Crystal & Symmetry & System & Theory & Remark & Result \\
\hline
ZnF2(110) facet & - & reaction Zn* + N2H4(g) → Zn(N2H4)* at a top Zn atom (originally bonded to 5 F), 1.65 nm² surface cell & ωB97M-V//r2SCAN+rVV10 & not checked against measurements & reaction energy of the ligand's uptake -2.25 eV \\
a single Cr adatom at an A step (with a square microfacet) of Cu(111) & - & - & transition-state theory on PBEsol with r2SCAN+rVV10's prefactor & the same calculation in r2SCAN+rVV10 missed its lab check on barriers; only a scale, as the barrier is under 3 kT & rate per path of hopping on the terrace (25 °C) 2.6e+11 s⁻¹; rate per path of hopping on the terrace (100 °C) 3.6e+11 s⁻¹; rate per path of hopping on the terrace (250 °C) 5.1e+11 s⁻¹; rate per path of hopping on the terrace (400 °C) 6.2e+11 s⁻¹ \\
moly disilicide (MoSi2) & I4/mmm & interstitial sulfur diffusion & PBEsol on rescaled r2SCAN geometries & not checked against measurements & migration barrier for diffusion within the (001) plane (without zero-point energy) 1.04 eV; migration barrier for diffusion within the (001) plane (with zero-point energy from r2SCAN) 1.03 eV \\
bare wurtzite ZnO(10-10) & - & ordered monolayer of the thiol C11H25NS (R-SH → RS* + H*, R = 11-aminoundecyl, H* on a surface anion), 3.98 molecules per nm², 2 per cell & rev-vdW-DF2 & this kind of calculation missed its lab check & monolayer thickness (from the uncoated surface's top atom to the molecules', not counting H) 12.6 Å \\
amorphous SiO2 with 4.1 F per nm² & - & C atom (in C4H8O; bonded to 2 H and 2 C; one of 2 alike) of reacted butanal (inserted into a surface Si-O bond), coverage 0.69 per nm² & PBEsol ΔSCF on r2SCAN+rVV10 geometries & not checked against measurements; one small patch, and a learned potential made the glass; the surface is metastable, as it has a lower form; other products may be lower & core-level C 1s binding-energy shift (relative to C bonded to 2 H and 2 C in gaseous butanal, a mean over 2 such atoms) -0.70 eV \\
Ru & P63/mmc & Si-C pair (Si on Ru's site and interstitial C), 96-site supercell & r2SCAN & not checked against measurements; the interaction reaches far, so further shells and periodic images may matter; only an order of magnitude, with no vibrational entropy & log10 of the equilibrium pairing constant (the pairs' concentration over the product of the lone atoms', all per host atom, in dilute solution at 100 °C) 2.8; log10 of the equilibrium pairing constant (the pairs' concentration over the product of the lone atoms', all per host atom, in dilute solution at 400 °C) 2.0 \\
amorphous InGaO_x (In/Ga = 1/1) & - & Ga atom (neighbours O at 1.84, 1.88 and 1.90 Å; H at 1.54 Å; nearest metal In at 3.02 Å; 1.54 Å from the defect) at an O vacancy with one H 3.7 Å away (charge -1; as H on metal; the missing O was bonded to 1 In and 2 Ga; the metals nearest to the vacant site are In at 1.5 Å, In at 2.0 Å, In at 2.4 Å, In at 3.3 Å and Ga at 3.3 Å) & r2SCAN & not checked against measurements; a learned potential made the glass; it may ionize in a larger cell; metals trap two of the electrons, and in HSE06 such forms are almost never as stable as charge +1; without the cell's charged background, about 0.2 eV higher per unit of positive charge; with the core hole its sign may differ & initial-state Ga 1s binding-energy shift (relative to its element's mean in the defect-free film) -0.09 eV; initial-state Ga 1s binding-energy shift (relative to the same atom without the defect) 0.03 eV \\
β-trisilicon tetranitride & P6_3/m & germanium–carbon complex (GeSi–CSi), ground-state structure at each charge state q & HSE06 & the supercell may bias an open shell's anisotropy; not checked against measurements & lowest principal value of the elastic dipole (positive if it expands the crystal) (charge -1, Fermi level at the valence band top) -7.7 eV; middle principal value of the elastic dipole (positive if it expands the crystal) (charge -1, Fermi level at the valence band top) -3.8 eV; highest principal value of the elastic dipole (positive if it expands the crystal) (charge -1, Fermi level at the valence band top) 12.8 eV \\
AlN(0001) with three OH and one H2O per four outermost Al atoms, one on each & - & C atom (in C2H8N, which has no bond to the surface; bonded to 3 H and N; one of 2 alike) of reacted HNMe2 (turned into C2H8N (with H from the slab, with no bond to the surface)), adsorption density 1.00 nm⁻² & r2SCAN on r2SCAN+rVV10 geometries & the slab has an unscreened polarization field; the surface is metastable, as it has a lower form; other products may be lower & Bader charge of C (ground state) 0.40 e; Bader charge of C (with the core hole, counting its charge) -0.76 e; adsorbate's gain of Bader electrons with the core hole (which overstates the charge transfer) 0.10 \\
hydroxylated (1-102)-oriented α-Al2O3 slab with 4.1 singly coordinated and 4.1 bridging OH groups per nm² & - & O atom (bonded to H and C; donating an H bond to O) of intact adsorbed acetylacetone (enol), adsorption density 0.82 nm⁻² & r2SCAN on r2SCAN+rVV10 geometries & at best metastable, as a reacted form is lower & Bader charge of O (ground state) -1.27 e; Bader charge of O (with the core hole, counting its charge) -0.77 e; adsorbate's gain of Bader electrons with the core hole (which overstates the charge transfer) 0.14 \\
the reaction CH3CH(CH3)OH* → CH3CH(CH3)O* + H* on Mo(110) precovered with 5.3 Br per nm² & - & 1.12 nm² cell & harmonic transition-state theory on optB88-vdW//rev-vdW-DF2 & the same calculation in rev-vdW-DF2 missed its lab check on clean surfaces' barriers; the layer rearranges into a higher form than its reference, and a lower one may exist; may be too fast, as any rise to the separated fragments isn't counted & log10 of the forward rate constant in s⁻¹ (200 °C) 9.6; log10 of the forward rate constant in s⁻¹ (300 °C) 10.3; log10 of the forward rate constant in s⁻¹ (400 °C) 10.8 \\
gallium monoarsenide (GaAs) & - & tellurium–arsenic complex (TeAs–AsGa), charge 0, spin 1/2, about C3v symmetry, nucleus: Ga with 4 As at 2.44 to 2.45 Å, 7.13 Å from the atom with the most spin, mean of 3 alike & PBEsol on HSE06 geometries & - & net spin on the atom (in its Voronoi cell) 0.007 electrons \\
cyclo[CH(O)CHCHCHCH](ads) + O(ads) → cyclo[CCHCH(O)CHCH](ads) + OH(ads) on Ir(100) & - & - & harmonic transition-state theory on optB88-vdW//rev-vdW-DF2 & the same calculation in rev-vdW-DF2 missed its lab check on barriers; the barrier may be too low, as DFT didn't follow the whole path & log10 of the forward rate constant in s⁻¹ (200 °C, per site at unit coverages) 0.3; log10 of the forward rate constant in s⁻¹ (300 °C, per site at unit coverages) 2.4; log10 of the forward rate constant in s⁻¹ (400 °C, per site at unit coverages) 4.0; log10 of the backward rate constant in s⁻¹ (300 °C, per site at unit coverages) 5.2 \\
initially bare Si(111), with adatoms and rest atoms (2×2), after adsorbing 5.9 HF per nm² & - & reaction HF(g) → HF(surface, split or whole), 1.53 nm² cell & r2SCAN+rVV10 & this method missed its lab check on metals; a rebuilt layer, which a real surface needn't reach & mean reaction energy (from zero up to this coverage) -2.80 eV; mean reaction energy (from 3.9 per nm² up to this coverage) -2.65 eV \\
hafnium(IV) oxide (HfO2) & Pca2_1 & tungsten dopant on a hafnium site (WHf), charge -2, spin 1, about C1 symmetry, nucleus: Hf with 7 O at 2.04 to 2.30 Å and 1 W at 2.88 Å, 2.88 Å from the atom with the most spin & HSE06 & this charge is never the stable one; the electron may be partly the host's own & net spin on the atom (in its Voronoi cell) -0.045 electrons; net s spin on the atom (in its PAW sphere) -0.001 electrons; net p spin on the atom (in its PAW sphere) -0.001 electrons; net d spin on the atom (in its PAW sphere) -0.036 electrons \\
nitrogen on the oxygen site near the interface of a-HfO2 on a-InGaZn4O7 & - & 6.5 Å into the amorphous InGaZn4O7 from interface 2, at a site bonded to 1 Ga + 1 In + 2 Zn, Fermi level at the VBM of amorphous InGaZn4O7, against N2 molecules and O2 molecules & r2SCAN & one site in one model; includes a wider rearrangement of the stack; not converged with the cell's size; an unsure charge correction; not checked against measurements & formation energy (charge +5) -0.30 eV; formation energy (charge +4) 1.12 eV; formation energy (charge +3) 2.05 eV \\
dissociation of adsorbed Al(C2H5)F2 into adsorbed AlF2 and C2H5 on the Al-terminated Ni2Al3(10-11) surface & - & - & harmonic transition-state theory on optB88-vdW//rev-vdW-DF2 & the same calculation in rev-vdW-DF2 missed its lab check on barriers & log10 of the forward rate constant in s⁻¹ (200 °C) 6.5; log10 of the forward rate constant in s⁻¹ (300 °C) 7.5; log10 of the forward rate constant in s⁻¹ (400 °C) 8.2; log10 of the backward rate constant in s⁻¹ (300 °C, per site at unit coverages) 9.5; log10 of the reaction probability per collision from the gas (300 °C) 0.0 \\
amorphous mixed oxide of indium, gallium and zinc in the atomic proportions 1:2:1 & - & Ga atom (neighbours O at 1.86, 1.87 and 1.90 Å; H at 1.57 Å; nearest metal Zn at 2.99 Å; 1.57 Å from the defect) at an O vacancy holding two H (charge +2; as one H on metal and a hydroxyl; the missing O was bonded to 2 Ga and 1 Zn; nearest metals Ga at 1.6 Å, Zn at 2.7 Å, Ga at 2.8 Å, Ga at 2.8 Å and Ga at 3.1 Å) & LAK on r2SCAN geometries & such values missed their lab check; a learned potential made the glass & quadrupole coupling C_Q of ⁷¹Ga 27.9 MHz; field-gradient asymmetry η 0.76 \\
one C atom on free-standing monolayer h-BN with a vacancy cluster of one B and its three nearest neighbours & - & where the atom lands & RPBE-D3(0) on r2SCAN+rVV10 geometries & bonds of the sheet break open & net spin moment 2 μB \\
zincblende zinc monosulfide & F-43m & chlorine–silver complex (ClS–AgZn), ground-state structure at each charge state q & HSE06 & not checked against measurements & lowest principal value of the elastic dipole (positive if it expands the crystal) (charge 0) 5.0 eV; middle principal value of the elastic dipole (positive if it expands the crystal) (charge 0) 6.5 eV; highest principal value of the elastic dipole (positive if it expands the crystal) (charge 0) 6.5 eV \\
gold (Au) & Fm-3m & yttrium diffusion by exchange with a vacancy, Au-site substitutional–vacancy pair, vacancy also on the Au site & r2SCAN & - & Bader charge of Y (at the transition state) 1.92 e; magnetic moment of Y (at the transition state) 0 μB; relaxation volume (at the transition state) 3.5 Å³; shortest Y-Au distance (at the transition state) 2.81 Å \\
gaseous Nb((CH3)3CN)(N(CH3)2)3 & - & 10 Pa in a N2 background of 100 Pa & unimolecular rate theory on PBE0-D3(BJ) & the same calculation in ωB97M-V missed its lab check on main-group rates & log10 of an upper bound on the total one-step unimolecular decomposition rate in s⁻¹ (300 °C) -1.6; log10 of an upper bound on the total one-step unimolecular decomposition rate in s⁻¹ (400 °C) 1.5 \\
antiparallel bilayer of CdI2-type ZnBr2 on HfSe2 sliding from AbC AcB to AbC BaC stacking & - & stacking sequence read from the bottom up, capital letters denote anions, lattice-matched by strain & rev-vdW-DF2 & not checked against measurements; sensitive to the choice of valence shells & interlayer binding energy (in AbC AcB stacking) 15.98 meV/Å²; sliding barrier (out of AbC AcB stacking) 17.14 meV per unit cell; sliding barrier per area (out of AbC AcB stacking) 1.417 meV/Å²; sliding barrier (out of AbC BaC stacking) 7.86 meV per unit cell; peak interlayer shear stress (out of AbC AcB stacking) 301 MPa \\
a bilayer of GaSe-type Ga2SSe (S-Ga-Ga-Se from the bottom) on ZrS2 midway between AbC AbbA and AbC BccB stacking & - & sites lettered from the bottom, anions in capitals, strained to a common lattice & r2SCAN+rVV10 & not checked against measurements & energy relative to AbC AbbA stacking 20.24 meV per unit cell; interlayer spacing between the facing atomic planes 3.203 Å; electrostatic potential step (vacuum above minus below) 266.2 mV \\